compound & space group & system & theory & remark & result \\
\hline
HfSnS4 & - & P substituting for S (next to 1 Hf and 2 Sn) in a sheet, 6.25% P & HSE06 & - & distance between the outermost atomic planes 3.068 Å; average bond length at the dopant site (3 nearest neighbors) 2.613 Å; relative change in area per atom 1.632 % \\
AgBrCl & - & neutral Cl vacancy in a sheet, 36-atom cell & r2SCAN & - & distance between the outermost atomic planes 3.537 Å; average outward relaxation of the first-neighbor shell around the defect 0.304 Å; largest displacement of a host atom 0.415 Å \\
rhombohedral LaH₂Cl & R-3m, #166 & nanosheet, 3 layers & HSE06+D3 & doubtful: the cell may not be fully relaxed & distance between the outermost atomic planes 26.98 Å; mean spacing of neighbouring layers 9.963 Å \\
Sb₂AsS₂ & - & neutral vacancy on the arsenic sublattice in a sheet, 30-atom cell & r2SCAN & - & distance between the outermost atomic planes 2.669 Å; average outward relaxation of the first-neighbor shell around the defect -0.411 Å; largest displacement of a host atom 0.614 Å \\
TaNbAgS4 & - & neutral Nb vacancy in a sheet, 28-atom cell & r2SCAN & - & distance between the outermost atomic planes 10.43 Å; average outward relaxation of the first-neighbor shell around the defect 0.004 Å; largest displacement of a host atom 0.202 Å \\
NbSn₂S₆ & - & neutral vacancy on the niobium sublattice in a sheet, 36-atom cell & r2SCAN & - & distance between the outermost atomic planes 3.021 Å; average outward relaxation of the first-neighbor shell around the defect 0.240 Å; largest displacement of a host atom 0.249 Å \\
ordered Sb₂Se₁.₅Te₁.₅ & - & neutral vacancy on the tellurium sublattice (site 1 of 3) in a sheet, 20-atom cell & r2SCAN & - & distance between the outermost atomic planes 7.230 Å; average outward relaxation of the first-neighbor shell around the defect -0.161 Å; largest displacement of a host atom 0.426 Å \\
CrPd₂O₆ & - & neutral vacancy on the oxygen sublattice (next to 1 Cr and 2 Pd) in a sheet, 27-atom cell & r2SCAN & - & distance between the outermost atomic planes 2.107 Å; average outward relaxation of the first-neighbor shell around the defect 0.036 Å; largest displacement of a host atom 0.320 Å \\
InSbSe₃ & - & neutral vacancy on the selenium sublattice (next to 3 In and 3 Sb) in a sheet, 20-atom cell & PBEsol & - & distance between the outermost atomic planes 6.899 Å; average outward relaxation of the first-neighbor shell around the defect -0.063 Å; largest displacement of a host atom 0.570 Å \\
K₂CuCoH₆ & - & thin film exposing the (11-20) face, about 11 Å thick (on the ordered crystal's own axes), with F for the outermost H & PBEsol & - & distance between the outermost atomic planes 10.69 Å; substituent–host nearest-neighbor distance in the film 1.929 Å \\
CoCl₃ & - & neutral vacancy on the cobalt sublattice in a sheet, 32-atom cell & r2SCAN & - & distance between the outermost atomic planes 2.710 Å; average outward relaxation of the first-neighbor shell around the defect 0.164 Å; largest displacement of a host atom 0.188 Å \\
Ge₂SnF₈ & - & neutral antisite tin on the germanium sublattice in a sheet, 33-atom cell & HSE06 & - & distance between the outermost atomic planes 2.936 Å; average outward relaxation of the first-neighbor shell around the defect 0.021 Å; largest displacement of a host atom 0.161 Å \\
Pd₃V₂S₈ & - & phosphorus atom occupying a sulfur lattice site (3-fold site) in a sheet, 3.12% P & PBEsol & - & distance between the outermost atomic planes 7.970 Å; relative change in area per atom 0.422 % \\
InCrS3 & - & neutral Cr-on-In antisite in a sheet, 20-atom cell & r2SCAN & - & distance between the outermost atomic planes 5.953 Å; average outward relaxation of the first-neighbor shell around the defect -0.374 Å; largest displacement of a host atom 0.622 Å \\
NbMoSe₄ & - & neutral vacancy on the niobium sublattice in a sheet, 36-atom cell & r2SCAN & - & distance between the outermost atomic planes 3.462 Å; average outward relaxation of the first-neighbor shell around the defect -0.256 Å; largest displacement of a host atom 0.488 Å \\
rhombohedral Sr₂TeBr₂ & R-3m, #166 & nanosheet, 2 layers & HSE06+D3 & doubtful: the cell may not be fully relaxed & distance between the outermost atomic planes 16.88 Å; mean spacing of neighbouring layers 9.976 Å \\
LaTe2S & - & neutral La vacancy in a sheet, 32-atom cell & r2SCAN & - & distance between the outermost atomic planes 9.180 Å; average outward relaxation of the first-neighbor shell around the defect 0.098 Å; largest displacement of a host atom 0.199 Å \\
Sb4STe5 & - & neutral Sb vacancy (next to 2 S and 4 Te) in a sheet, 40-atom cell & PBEsol & - & distance between the outermost atomic planes 7.418 Å; average outward relaxation of the first-neighbor shell around the defect -0.461 Å; largest displacement of a host atom 2.610 Å \\
ordered BiSbS₁.₅Te₁.₅ & - & neutral vacancy on the tellurium sublattice (6-fold site) in a sheet, 20-atom cell & r2SCAN & - & distance between the outermost atomic planes 7.668 Å; average outward relaxation of the first-neighbor shell around the defect -0.223 Å; largest displacement of a host atom 0.382 Å \\
MgVI₄ & - & neutral antisite iodine on the vanadium sublattice in a sheet, 36-atom cell & HSE06 & - & distance between the outermost atomic planes 4.437 Å; average outward relaxation of the first-neighbor shell around the defect 0.395 Å; largest displacement of a host atom 0.815 Å \\
CaZnAsCl & R-3m & sheet, 2 layers & HSE06+D3 & doubtful: the cell may not be fully relaxed & distance between the outermost atomic planes 22.37 Å; mean spacing of neighbouring layers 12.59 Å \\
PdCl₂ & - & neutral vacancy on the palladium sublattice in a sheet, 36-atom cell & HSE06 & - & distance between the outermost atomic planes 3.361 Å; average outward relaxation of the first-neighbor shell around the defect 0.220 Å; largest displacement of a host atom 1.109 Å \\
ordered HfS₁.₅Te₀.₅ & - & neutral vacancy on the hafnium sublattice (4-fold site) in a sheet, 36-atom cell & r2SCAN & - & distance between the outermost atomic planes 3.657 Å; average outward relaxation of the first-neighbor shell around the defect 0.175 Å; largest displacement of a host atom 0.443 Å \\
ordered PtS₀.₇₅Se₁.₂₅ & - & neutral vacancy on the sulfur sublattice (site 2 of 3) in a sheet, 36-atom cell & HSE06 & - & distance between the outermost atomic planes 2.855 Å; average outward relaxation of the first-neighbor shell around the defect -0.019 Å; largest displacement of a host atom 0.092 Å \\